First-principles data

cubic NaYOsH$_6$ (F$\bar{4}$3m, no. 216) was studied in PBEsol+D3(BJ), where its atomic volume equals 9.1 Å³ per atom.